Calculated properties

Crystal & Space group & Theory & Result \\
\hline
C18H42B20 & P-1 & r2SCAN+rVV10 & density-of-states mass of conduction electrons 9.9 m0; conduction band effective density of states N_c at 300 K 7.8e+20 cm⁻³; gap to the next-higher conduction band 0.00 eV; m_h* 3.6 m0; hole density-of-states effective mass 8.1 m0; N_V (300 K) 5.8e+20 cm⁻³ \\
Rb2U3TaO12 & C2/m & r2SCAN+U & density-of-states mass of conduction electrons 22 m0; conduction band effective density of states N_c at 300 K 2.6e+21 cm⁻³; ΔE to next CB (same spin) 0.00 eV; hole density-of-states effective mass 21 m0; N_V (300 K) 2.4e+21 cm⁻³; separation of the two highest valence bands in the VBM spin channel 0.98 eV \\
alpha-MgCl2 & R-3m & r2SCAN+rVV10 & density-of-states mass of conduction electrons 0.38 m0; conduction band effective density of states N_c at 300 K 5.9e+18 cm⁻³; gap to the next-higher conduction band 1.23 eV; m_h* 1.6 m0; hole density-of-states effective mass 3.2 m0; N_V (300 K) 1.4e+20 cm⁻³ \\
NdAsO4 & I41/a & r²SCAN & density-of-states mass of conduction electrons 0.88 m0; conduction band effective density of states N_c at 300 K 2.1e+19 cm⁻³; gap to the next-higher conduction band 0.96 eV; m_h* 5.0 m0; hole density-of-states effective mass 9.5 m0; N_V (300 K) 7.3e+20 cm⁻³ \\
alpha-SrGe(PO4)2 & - & r²SCAN & density-of-states mass of conduction electrons 0.67 m0; conduction band effective density of states N_c at 300 K 1.4e+19 cm⁻³; gap to the next-higher conduction band 0.27 eV; m_h* 2.2 m0; hole density-of-states effective mass 2.8 m0; N_V (300 K) 1.2e+20 cm⁻³ \\
Mn2ZrF8 & I-4 & r2SCAN+U & density-of-states mass of conduction electrons 13 m0; conduction band effective density of states N_c at 300 K 1.2e+21 cm⁻³; ΔE to next CB (same spin) 0.03 eV; m_h* 10 m0; hole density-of-states effective mass 27 m0; N_V (300 K) 3.6e+21 cm⁻³ \\
ThPuBr6 & R-3 & r2SCAN+rVV10 & density-of-states mass of conduction electrons 8.8 m0; conduction band effective density of states N_c at 300 K 6.5e+20 cm⁻³; ΔE to next CB (same spin) 0.01 eV; E_CBM(opposite spin) − E_CBM 0.14 eV; m_h* 26 m0; hole density-of-states effective mass 15 m0 \\
Cs2RaP2O6 & R-3m & r²SCAN & density-of-states mass of conduction electrons 0.59 m0; conduction band effective density of states N_c at 300 K 1.1e+19 cm⁻³; gap to the next-higher conduction band 0.75 eV; m_h* 1.7 m0; hole density-of-states effective mass 3.5 m0; N_V (300 K) 1.6e+20 cm⁻³ \\
NaNiIrF6 & P-31c & r2SCAN+U & density-of-states mass of conduction electrons 3.4 m0; conduction band effective density of states N_c at 300 K 1.6e+20 cm⁻³; ΔE to next CB (same spin) 0.03 eV; E_CBM(opposite spin) − E_CBM 0.28 eV; m_h* 47 m0; hole density-of-states effective mass 42 m0 \\
CsMgScBr6 & P312 & r2SCAN+rVV10 & density-of-states mass of conduction electrons 9.0 m0; conduction band effective density of states N_c at 300 K 6.8e+20 cm⁻³; gap to the next-higher conduction band 0.06 eV; m_h* 3.3 m0; hole density-of-states effective mass 9.4 m0; N_V (300 K) 7.2e+20 cm⁻³ \\
BaAg2Se2 & Pnma & r2SCAN+rVV10 & density-of-states mass of conduction electrons 0.20 m0; conduction band effective density of states N_c at 300 K 2.2e+18 cm⁻³; gap to the next-higher conduction band 0.93 eV; m_h* 0.57 m0; hole density-of-states effective mass 0.84 m0; N_V (300 K) 1.9e+19 cm⁻³ \\
C3H6F3O3SSe2 & P-1 & r2SCAN+rVV10 & density-of-states mass of conduction electrons 2.2 m0; conduction band effective density of states N_c at 300 K 8.4e+19 cm⁻³; gap to the next-higher conduction band 2.07 eV; m_h* 2.2 m0; hole density-of-states effective mass 5.5 m0; N_V (300 K) 3.2e+20 cm⁻³ \\
FrGaHP3O10 & C2 & r²SCAN & density-of-states mass of conduction electrons 0.47 m0; conduction band effective density of states N_c at 300 K 8.1e+18 cm⁻³; gap to the next-higher conduction band 1.69 eV; m_h* 10 m0; hole density-of-states effective mass 15 m0; N_V (300 K) 1.5e+21 cm⁻³ \\
mullite-type Bi2Fe2Al2O9 & - & r2SCAN+U & density-of-states mass of conduction electrons 6.5 m0; conduction band effective density of states N_c at 300 K 4.1e+20 cm⁻³; ΔE to next CB (same spin) 0.00 eV; m_h* 6.1 m0; hole density-of-states effective mass 8.5 m0; N_V (300 K) 6.2e+20 cm⁻³ \\
Ba2Te2S5 & P-1 & r2SCAN+rVV10 & density-of-states mass of conduction electrons 2.7 m0; conduction band effective density of states N_c at 300 K 1.1e+20 cm⁻³; gap to the next-higher conduction band 0.54 eV; m_h* 1.1 m0; hole density-of-states effective mass 2.0 m0; N_V (300 K) 7.3e+19 cm⁻³ \\
Ca2MnO4 & I41/acd & r2SCAN+U & density-of-states mass of conduction electrons 1.6 m0; conduction band effective density of states N_c at 300 K 5.1e+19 cm⁻³; ΔE to next CB (same spin) 0.00 eV; m_h* 2.7 m0; hole density-of-states effective mass 4.4 m0; N_V (300 K) 2.4e+20 cm⁻³ \\
Cs2BaSrBr6 & P21/c & r2SCAN+rVV10 & density-of-states mass of conduction electrons 0.37 m0; conduction band effective density of states N_c at 300 K 5.6e+18 cm⁻³; gap to the next-higher conduction band 0.46 eV; m_h* 13 m0; hole density-of-states effective mass 13 m0; N_V (300 K) 1.2e+21 cm⁻³ \\
CsIO3 & Pmn21 & r²SCAN & density-of-states mass of conduction electrons 0.70 m0; conduction band effective density of states N_c at 300 K 1.5e+19 cm⁻³; gap to the next-higher conduction band 0.31 eV; m_h* 1.1 m0; hole density-of-states effective mass 1.0 m0; N_V (300 K) 2.7e+19 cm⁻³ \\
LiSbTe3O12 & P2 & r²SCAN & density-of-states mass of conduction electrons 0.46 m0; conduction band effective density of states N_c at 300 K 7.7e+18 cm⁻³; gap to the next-higher conduction band 1.75 eV; m_h* 3.3 m0; hole density-of-states effective mass 4.6 m0; N_V (300 K) 2.5e+20 cm⁻³ \\
Tl2Pb2TeO6 & C2/m & r²SCAN & density-of-states mass of conduction electrons 0.74 m0; conduction band effective density of states N_c at 300 K 1.6e+19 cm⁻³; gap to the next-higher conduction band 0.91 eV; m_h* 1.1 m0; hole density-of-states effective mass 1.7 m0; N_V (300 K) 5.8e+19 cm⁻³ \\
Na2TbTmSe4 & P2/m & r2SCAN+rVV10 & density-of-states mass of conduction electrons 1.0 m0; conduction band effective density of states N_c at 300 K 2.7e+19 cm⁻³; gap to the next-higher conduction band 0.02 eV; m_h* 0.72 m0; hole density-of-states effective mass 1.4 m0; N_V (300 K) 4.2e+19 cm⁻³ \\
Mn2Si4O11 & P-1 & r2SCAN+U & density-of-states mass of conduction electrons 5.9 m0; conduction band effective density of states N_c at 300 K 3.6e+20 cm⁻³; ΔE to next CB (same spin) 0.00 eV; E_CBM(opposite spin) − E_CBM 0.04 eV; m_h* 19 m0; hole density-of-states effective mass 7.0 m0 \\
CrF3 & P4/mbm & r2SCAN+U & density-of-states mass of conduction electrons 5.9 m0; conduction band effective density of states N_c at 300 K 3.6e+20 cm⁻³; ΔE to next CB (same spin) 0.00 eV; m_h* 5.4 m0; hole density-of-states effective mass 17 m0; N_V (300 K) 1.7e+21 cm⁻³ \\
RbKAgAs & P21/m & r2SCAN+rVV10 & density-of-states mass of conduction electrons 0.57 m0; conduction band effective density of states N_c at 300 K 1.1e+19 cm⁻³; gap to the next-higher conduction band 0.13 eV; m_h* 4.2 m0; hole density-of-states effective mass 6.8 m0; N_V (300 K) 4.4e+20 cm⁻³ \\